First-principles data

Hf$_{2}$ZrTi$_{3}$Nb$_{3}$Pd$_{3}$ (Cmm2)
functional: r2SCAN
mean distance from Zr to its 14 nearest neighbours: 3.064 Å

ZrMn$_{2}$Ti$_{3}$Nb$_{3}$Au$_{3}$ (Cmm2)
functional: r2SCAN
mean distance from Zr to its 14 nearest neighbours: 3.035 Å